According to DFT (r2SCAN), Ga$_{3}$Co$_{2}$ (space group P$\bar{3}$m1) has a bulk elastic modulus of 141 GPa.

At the DFT (r2SCAN) level, SnLiSb (space group P4/nmm) shows a cell volume per atom of 24.3 Å³/atom.